{"compound": "Ta substituted for one Ti atom 0.2 Å below the TiN(100) surface", "method": "BEEF-vdW on rescaled rev-vdW-DF2 geometries", "remark": "the same calculation in rev-vdW-DF2 missed its lab check on pure metals", "Ta_Ti defect formation energy with chemical potentials from solid Ta and solid Ti [eV]": 1.31}